ferroelectric orthorhombic HfO2, C_O–C_O, charge +1, spin 1/2, on the O site with 4 Hf at a mean 2.18 Å and the O site with 4 Hf at a mean 2.18 Å, about C1 symmetry, nucleus: O with 3 Hf at 2.05 to 2.12 Å, 2.7 Å from the atom with the most spin; PBEsol on HSE06 geometries (remark: the electron may be partly the host's own); isotropic hyperfine parameter a for ¹⁷O: -7.19 MHz; axial component of the ¹⁷O hyperfine tensor, (A∥ − A_iso)/2: -4.14 MHz; quadrupolar coupling constant χ of oxygen-17: 1.21 MHz; integrated spin magnetization in the atom's Voronoi volume: 0.031 electrons